Computed values

Task: estimate the r2SCAN+rVV10 result for the reaction O-GaEt2* + H2O → O-GaEt(OH)* + C2H6 (co-reactant's ligand exchange; following O-H* + GaEt3 → O-GaEt2* + C2H6; the grafted Ga is bonded to one O and one OH of the surface) on hydroxylated β-Ga2O3(010) surface (5.8 terminal OH nm⁻², 5.8 bridging OH nm⁻²) (1.37 nm² cell).
Answer: Bader atomic charge Q(Ga) of the reacting atom in the transition-state structure 1.70 e, Bader atomic charge Q(C) of the reacting atom in the transition-state structure -0.42 e, Bader atomic charge Q(O) of the reacting atom in the transition-state structure -1.20 e and Bader atomic charge Q(H) of the reacting atom in the transition-state structure 0.45 e

Task: estimate the transition-state theory on RPBE//r2SCAN+rVV10 result for the etch step (*O)2SiF(OH) + HF(g) + NH3(g) → (*O)2SiF2 + H2O(g) + NH3(g) (HF replacing OH, with NH3 as the proton's relay) on hydroxylated α-quartz SiO2(0001) (9.7 geminal silanols/nm²) (1.44 nm² cell) (remark: r2SCAN+rVV10 missed its lab check on barriers; a higher saddle may lie on the way; a lower adsorbed state, with the proton already passed, may exist; a proton is already shared or passed in the adsorbed state; the products lie above the transition state; the saddle covers only a later part of the step; the saddle may be that of another motion).
Answer: log10 of the rate constant in s⁻¹ for reaction from the adsorbed state at 25 °C 4.2, log10 of the rate constant in s⁻¹ for reaction from the adsorbed state at 250 °C 8.5 and log10 of the rate constant in s⁻¹ for reaction from the adsorbed state at 600 °C 10.9

Task: estimate the hybrid DFT (HSE06) result for the Mg-vacancy pair (MgHf–VO) in monoclinic HfO2 (P21/c, #14) (charge +1, spin 1/2, on the O site with 3 Hf at a mean 2.08 Å, about C1 symmetry, nucleus: Hf with 7 O at 2.08 to 2.29 Å, 3.88 Å from the atom with the most spin) (remark: this charge is never the stable one; the isotropic part lacks core polarization).
Answer: ¹⁷⁷Hf Fermi contact hyperfine interaction -2.16 MHz and axial hyperfine constant b of hafnium-177 with A∥ = a + 2b -0.06 MHz

Q: What does r2SCAN+rVV10 give for HfCl4 adsorbed on a full inhibitor layer of trimethoxy(propyl)silane (bound by Si(nPr)(OMe)3 → SiC5H13O2* + CH2O* + ½ H2; 2.0 per nm²), less one molecule per cell, on clean W(110) (1.48 nm² cell) (remark: the reference layer relaxed to a lower form)?
A: The minimum Cl(molecule)–W(surface) distance is 2.57 Å, the minimum Hf(molecule)–W(surface) distance is 2.99 Å, the nearest-neighbour distance from the molecule's Hf to inhibitor O is 2.04 Å, the height of the precursor Hf atom above the topmost heavy atom of the undisturbed layer is -2.5 Å and the net Bader charge of the adsorbed molecule is -0.50 e.

Q: What does DFT-PBEsol give for Cu self-diffusion along the Σ5 (210)[001] symmetric tilt grain boundary in fcc Cu (remark: the same calculation in r2SCAN missed its lab check)?
A: The sum of migration energy along [001] and any defect formation energy is 0.75 eV, the sum of migration energy along [1-20] and any defect formation energy is 0.77 eV and the activation energy difference relative to bulk diffusion, along the easiest direction is -1.32 eV.

Q: What does r2SCAN+rVV10 give for an M-phase (P21/c) Hf0.5Zr0.5O2 (-111) film with 5 layers of metal ions and vacuum on both sides (Hf and Zr in alternate planes, with 6 H2O taken up on each face per 44 Å² cell) (remark: not checked against measurements; some molecules are loosely bound and turn easily; sensitive to the arrangement of H)?
A: The layer-averaged bond length for cation layer 1 (layer 1 at the face with the higher vacuum level) is 2.144 Å, the layer-averaged bond length for cation layer 2 (layer 1 at the face with the higher vacuum level) is 2.133 Å, the layer-averaged bond length for cation layer 3 (layer 1 at the face with the higher vacuum level) is 2.134 Å, the layer-averaged bond length for cation layer 4 (layer 1 at the face with the higher vacuum level) is 2.132 Å and the layer-averaged bond length for cation layer 5 (layer 1 at the face with the higher vacuum level) is 2.144 Å.

Task: estimate the hybrid DFT (HSE06) result for Sn on Ga's site next to interstitial F in InGaZnO4 (P2/m) (Ga and Zn ordered in rows, charge +1, spin 1/2, about Cs symmetry, nucleus: Ga with 5 O at 1.90 to 2.01 Å, 2.01 Å from the atom with the most spin) (remark: the isotropic part lacks core polarization).
Answer: smallest-magnitude principal value of the ⁶⁹Ga hyperfine tensor -115 MHz, intermediate-magnitude principal value of the ⁶⁹Ga hyperfine tensor -118 MHz and principal value of A(⁶⁹Ga) with the greatest magnitude -125 MHz

Task: estimate the HSE06-D3//r2SCAN+rVV10 result for SiMe3(NMe2) adsorbed on GaN(0001), with OH on three in four of the top Ga atoms and H2O on the rest (coverage 0.95 per nm², intact) (remark: not checked against measurements; the slab has an unscreened polarization field; the surface is metastable, as it has a lower form; at best metastable, as a reacted form is lower in r2SCAN+rVV10).
Answer: binding energy to the surface (negative if bound) -0.67 eV

Task: estimate the rev-vdW-DF2 result for the reaction TiCpCl3* → Ti(cyclo[CCHCHCHCH])Cl3* + H* on Si-terminated C54-TiSi2(111) (remark: this method puts whole depositions too far uphill).
Answer: reaction energy with each species adsorbed separately -0.15 eV

Q: What does scalar-relativistic r2SCAN give for a neutral Cd atom interacting with a neutral Pt atom in vacuum (lowest electronic state found, spin-unrestricted)?
A: The net unpaired electron count at an internuclear distance of 0.9 Å is 0.00, the net unpaired electron count at an internuclear distance of 1 Å is 0.00, the net unpaired electron count at an internuclear distance of 1.2 Å is 0.00, the net unpaired electron count at an internuclear distance of 1.3 Å is 0.00, the net unpaired electron count at an internuclear distance of 1.4 Å is 0.00 and the net unpaired electron count at an internuclear distance of 1.5 Å is 0.00.

Q: What does PBE0-D3(BJ)/SMD//B3LYP-D4 give for the Si-N cleavage reaction in silicon nitride wet etching by aqueous HF2⁻ (model cluster SiF3-NH2) (3 further explicit waters, etchant at 1 mol/L, associative path) (remark: this method missed its lab check; another path, with a much lower barrier, may be taken instead; ωB97M-V's Si-N barriers are far below those from measured etch rates)?
A: The activation free energy at 25 °C (largest rise from the reactants or any earlier minimum) is 47.8 kJ mol⁻¹ and the log10(k_Eyring/s⁻¹) per bond at 25 °C with 1 mol/L etchant is 4.4.

Task: estimate the DFT (r2SCAN) result for cubic PtAl2 (Fm-3m, #225) (fluorite-type structure, in tension along [100], other stresses relaxed) (remark: past the first instability in r2SCAN).
Answer: dilatation at 55% applied strain in tension 18.9 %, dilatation at 57.5% applied strain in tension 20.3 %, dilatation at 60% applied strain in tension 21.5 % and dilatation at 62.5% applied strain in tension 22.6 %

Q: What does rev-vdW-DF2//r2SCAN+rVV10 give for the reaction HfCp(NMe2)3 → C11H22HfN3* + H* (by C-H scission; HfCp(NMe2)3 = (cyclopentadienyl)tris(dimethylamido)hafnium) at a full inhibitor layer of thiophene (bound by thiophene → C4H4S*; 2.5 per nm²), less one molecule per cell, on clean Ru(0001) (1.57 nm² cell) (remark: not checked against measurements)?
A: The ETS relative to the separated reactants is -0.57 eV, the reaction barrier from the adsorbed state is 0.40 eV, the ΔETS, inhibited minus uninhibited surface, each at its best site is 1.77 eV and the ΔE_rxn (separated reactants → adsorbed products) is -0.85 eV.

Q: What does CCSD(T)//ωB97X-D3(BJ) give for e + CuCl2 → Cl + CuCl+ + 2e (dissociative ionization, gas phase) (remark: not checked against measurements)?
A: The thermochemical threshold at 0 K is 12.61 eV.

Task: estimate the r2SCAN-D4//ωB97X-D3(BJ) result for the appearance of F⁺ from gaseous SnF2 under electron impact (co-products: SnF + 2 e⁻) (remark: not checked against measurements).
Answer: thermochemical threshold at 0 K 22.78 eV

Q: What does DFT (r2SCAN) give for tetragonal (P42/nmc) HfO2 with Ce on 3.12% of the cation sites (stress-free, one quasi-random Hf31CeO64 cell)?
A: The smallest of the three pseudocubic lattice parameters is 5.070 Å, the intermediate pseudocubic lattice parameter is 5.070 Å and the longest pseudocubic axis is 5.210 Å.